formula & space group & functional & refractive index n & n$_{max}$ − n$_{min}$ & experiment \\
\hline
Cs$_{2}$Na$_{3}$(CN$_{2}$)$_{2}$(N$_{3}$) & Fmm2 & PBEsol, of the electrons alone, at long wavelengths & 1.755 & 0.053 & - \\
BeGa2O4 & P21/m & r2SCAN, of the electrons alone, at long wavelengths & 1.774 & 0.016 & - \\
tantalum ruthenium arsenide (TaRuAs) & F$\bar{4}$3m & r2SCAN, of the electrons alone, at long wavelengths & 4.239 & 0.000 & - \\
ordered CaHf$_{0.5}$Ti$_{0.5}$O$_{3}$ & P2$_{1}$/c & r2SCAN, of the electrons alone, at long wavelengths & 2.181 & 0.017 & - \\
BiO(IO$_{3}$) & Pca2$_{1}$ & r2SCAN, of the electrons alone, at long wavelengths & 2.279 & 0.115 & - \\
MgCN2 & R3m & r2SCAN, of the electrons alone, at long wavelengths & 1.665 & 0.376 & - \\
KH$_{2}$PO$_{4}$ & Fdd2 & r2SCAN, of the electrons alone, at long wavelengths & 1.497 & 0.045 & KH2PO4 (I-42d): size of the birefringence 0.034 (single crystal, at 1064 nm); KH2PO4 (tetragonal, I-42d): refractive index 1.51 (298 K) \\
ScAlO3 & R-3 & r2SCAN, of the electrons alone, at long wavelengths & 1.960 & 0.050 & - \\